First-principles data

| Crystal | System | Functional | Remark | Charge state stable throughout the band gap of SnO [e] |
|---|---|---|---|---|
| V_O near the amorphous-Al2O3/SnO(001) interface | d_int = 1.1 Å (in a-Al2O3, from interface #1) | r2SCAN+rVV10 | one site in one model; shallow levels aren't counted | 0.00 |